{"compound": "Nb2GaAl3", "space_group": "R-3m, No. 166", "method": "PET-MAD-S 1.6 (machine-learned potential)", "remark": "without LO-TO splitting", "ω_max(Γ) [cm^-1]": 555}
{"compound": "KGa2F7", "space_group": "Cmmm, No. 65", "method": "HSE06", "computed smallest direct gap [eV]": 6.550}
{"compound": "LaFe2In2B", "space_group": "P4/mmm, No. 123", "method": "r2SCAN", "remark": "without LO-TO splitting", "ω_max(Γ) [cm^-1]": 491}
{"compound": "Ga2SiS", "space_group": "I-42d, No. 122", "system": "under uniaxial strain of +2% in the [100] direction", "method": "r2SCAN", "static dielectric constant": 14.1}
{"compound": "MgHf2Au3", "space_group": "P4/mmm, No. 123", "method": "revTPSS", "mean atomic volume [Å3/atom]": 18.3}
{"compound": "AgZn2InSe4", "space_group": "I-42m, No. 121", "method": "PBEsol", "mean atomic volume [Å3/atom]": 24.7}
{"compound": "AlN", "space_group": "F-43m, No. 216", "system": "3 GPa", "experimental value": "AlN (zincblende, F-43m) at ambient pressure: band gap 5.4 eV (indirect)", "method": "DD-r²SCANH", "computed energy band gap [eV]": 5.49}
{"compound": "TiMoRh3Co3", "space_group": "P-4m2, No. 115", "method": "PBEsol", "remark": "without LO-TO splitting", "ω_max(Γ) [cm^-1]": 273}